r2SCAN ΔSCF gives the carbon–tungsten complex (C_S–W_Mo) in molybdenite (moly disulfide) in #194 (2H polytype, at the measured lattice, charge 0, atom: Mo with 1 C at 2.02 Å and 5 S at 2.41 to 2.44 Å, 2.0 Å from the defect) (remark: such values missed their lab check, which had only other elements) a core-level Mo 3d binding-energy shift (relative to the perfect crystal) of -0.17 eV, an initial-state part of the Mo 3d shift (relative to the perfect crystal) of -0.19 eV and a final-state (screening) part of the Mo 3d shift (relative to the perfect crystal) of 0.02 eV.